Calculated properties

Within HSE06+D3, ZrSSe (space group P21/m) (+1.5% biaxial strain in the (100) plane) is found to have a lattice constant a of 6.162 Å, a lattice constant b of 3.777 Å, a lattice constant c of 6.528 Å, a density of 4.422 g/cm³, a mean distance to the nearest neighbour of 2.604 Å and a shortest distance from Se to its first shell of neighbours of 2.691 Å.
orthorhombic Al3BP3As (space group #25) ((001) in-plane biaxial strain of -0.75%) was studied in r²SCAN, where its lattice constant a equals 3.683 Å, its lattice constant b equals 7.465 Å, its lattice constant c equals 5.373 Å, its density equals 2.918 g/cm³, its mean distance to the nearest neighbour equals 2.206 Å and its shortest distance from As to its first shell of neighbours equals 2.390 Å.
SrPbSn2O6 (space group R3) (-0.8% uniaxial strain along [0001]) was studied in r²SCAN, where its lattice constant a equals 5.586 Å, its lattice constant c equals 16.73 Å, its density equals 6.923 g/cm³, its mean distance to the nearest neighbour equals 2.135 Å, its shortest distance from Pb to its first shell of neighbours equals 2.364 Å and its longest distance from Pb to its first shell of neighbours equals 2.364 Å.
monoclinic ordered Hf0.5Zr0.5S2 (space group #15) was studied in r²SCAN+rVV10, where its lattice constant a equals 11.74 Å, its lattice constant b equals 7.305 Å, its lattice constant c equals 6.325 Å, its density equals 4.872 g/cm³, its mean distance to the nearest neighbour equals 2.546 Å and its β of the conventional cell equals 90.01 °.